- WMoO6 (I4/mmm, #139), external pressure of 7.5 GPa: DFT-PBE calculated smallest direct gap 0.184 eV